diamond cubic elemental silicon (Fd-3m), Al–Zn complex (Al(Si)–Zn(Si)), charge 0, spin 1/2, about Cs symmetry, nucleus: Si with 1 Zn at 2.32 Å and 3 Si at 2.33 to 2.36 Å, 4.06 Å from the atom with the most spin
functional: DD-PBE0 on HSE06 geometries
remark: the cell is far too small for this state
net spin on the atom (in its Voronoi cell): 0.004 electrons